Calculations on CoNiF4 in Cmmm (+3.6% biaxial strain in the (001) plane, other dimensions held) with MACE-MPA-0 (machine-learned potential) yield an energy relative to the unstrained cell of 16.83 meV/atom and a mean in-plane stress, positive in tension of 5.559 GPa.
With PET-OMAD-S (machine-learned potential), we obtain for GaAlP2 in R3m (+3% uniaxial strain along [1-100]) an energy relative to the unstrained cell of 6.591 meV/atom and a uniaxial stress, positive in tension of 3.504 GPa.